Simulation summary

crystal & space group & method & surface energy [J/m2] \\
\hline
(11-2)-oriented PrIO5 surface & No. 15 & r²SCAN & 0.61 \\